Crystal  Space group  Case  Method  Volume [Å³/atom]
CrInF6  R-3  -  WC  13.3
SnH2F2  C2/c  at 4 GPa  HSE06+D3  10.7
Ag2CaSrAsP  P-3m1  -  SevenNet-0 (machine-learned potential)  23.2
vanadium titanium silicide VTiSi4  F222  under biaxial strain of -1.5% in the (001) plane  PBEsol  12.8